Q: What does r2SCAN give for a neutral Al-site vacancy (12-fold site) in AgCuAl$_{3}$ (space group P3m1, #156) (simulation box of 30 atoms)?
A: The average outward movement of the atoms coordinating the defect site is -0.042 Å and the maximum host-atom displacement is 0.122 Å.

Task: estimate the PBEsol result for a neutral O-site vacancy (site 1 of 3) in SiO$_{2}$ (space group Ima2, #46) (simulation box of 36 atoms).
Answer: average outward movement of the atoms coordinating the defect site -0.316 Å and maximum host-atom displacement 0.539 Å

Task: estimate the LDA result for a neutral Ga-site vacancy (site 1 of 5) in ordered GaAs$_{0.8}$Sb$_{0.2}$ (space group Cm, #8) (simulation box of 30 atoms).
Answer: average outward movement of the atoms coordinating the defect site -0.260 Å and maximum host-atom displacement 0.321 Å

Task: estimate the PBEsol result for a neutral P-site vacancy in GaP (space group R$\bar{3}$m, #166) ((0001)-oriented, in-plane biaxial strain of +0.75%, supercell size 28 atoms).
Answer: average outward movement of the atoms coordinating the defect site -0.223 Å and maximum host-atom displacement 0.455 Å

Q: What does PBE give for a neutral Co vacancy (11-fold site) in Ag3Co3Sn2 (space group R-3m) (32-atom cell)?
A: The average outward movement of the atoms coordinating the defect site is -0.012 Å and the maximum host-atom displacement is 0.104 Å.

Q: What does PBE give for a neutral O-site vacancy in cubic SrTiO$_{3}$ (space group Pm$\bar{3}$m, #221) (simulation box of 40 atoms)?
A: The average outward movement of the atoms coordinating the defect site is 0.071 Å and the maximum host-atom displacement is 0.094 Å.

Task: estimate the r2SCAN result for a neutral Si-site vacancy (site 2 of 8) in Ge$_{3}$Si$_{4}$ (space group P1, #1) (simulation box of 28 atoms).
Answer: average outward movement of the atoms coordinating the defect site -0.154 Å and maximum host-atom displacement 0.223 Å

Task: estimate the r2SCAN result for a neutral Hf-site vacancy (site 3 of 3) in Hf$_{2}$TaNbC$_{4}$ (space group C2/m, #12) (simulation box of 32 atoms).
Answer: average outward movement of the atoms coordinating the defect site 0.065 Å and maximum host-atom displacement 0.086 Å

Q: What does PBE give for a neutral Ti vacancy (next to 6 N) in Ti3HfCN3 (space group P4/mmm) (32-atom cell)?
A: The average outward movement of the atoms coordinating the defect site is 0.105 Å and the maximum host-atom displacement is 0.111 Å.

Task: estimate the PBE result for a neutral Ga-site vacancy (site 2 of 2) in Ga$_{2}$AlN$_{3}$ (space group P6$_{3}$mc, #186) (simulation box of 36 atoms).
Answer: average outward movement of the atoms coordinating the defect site 0.222 Å and maximum host-atom displacement 0.238 Å

Task: estimate the PBE result for neutral Si on the Ge site in ordered Ge$_{1.5}$Si$_{1.5}$N$_{4}$ (space group P$\bar{6}$, #174) (simulation box of 28 atoms).
Answer: average outward movement of the atoms coordinating the defect site -0.087 Å and maximum host-atom displacement 0.095 Å

Task: estimate the r2SCAN result for a V_{Nb}⁰ center (site 2 of 4) in Nb₄WCN₄ (space group P3m1) (40-atom cell).
Answer: average outward movement of the atoms coordinating the defect site 0.081 Å and maximum host-atom displacement 0.237 Å